Calculated properties

Task: estimate the DD-PBE0 on HSE06 geometries result for a copper interstitial next to magnesium on the aluminum site in α-Al2O3 (charge -1, spin 1/2, about C3 symmetry, nucleus: Mg with 6 O at 1.91 to 2.20 Å, part of the defect, 2.48 Å from the atom with the most spin) (remark: this charge is never the stable one).
Answer: ²⁵Mg quadrupolar coupling constant CQ 13.1 MHz and local spin population from Voronoi analysis 0.000 electrons

Task: estimate the r2SCAN on HSE06 geometries result for a magnesium vacancy defect next to scandium on the magnesium site in magnesium oxide (MgO) (charge 0, spin 1/2, about Cs symmetry, nucleus: Mg with 6 O at 2.01 to 2.22 Å, 2.22 Å from the atom with the most spin) (remark: HSE06, which gave the structure, may spread the hole too far).
Answer: ²⁵Mg quadrupolar coupling constant CQ 4.02 MHz and local spin population from Voronoi analysis 0.005 electrons

Q: What does PBEsol on HSE06 geometries give for phosphorus on the silicon site next to magnesium on the silicon site in 4H-SiC (4H polytype, charge +1, spin 1, on the quasi-cubic site of Si and the quasi-cubic site of Si, about C1 symmetry, nucleus: Mg with 4 C at 2.08 to 2.15 Å, part of the defect, 2.15 Å from the atom with the most spin)?
A: The ²⁵Mg quadrupolar coupling constant CQ is -9.75 MHz and the local spin population from Voronoi analysis is 0.084 electrons.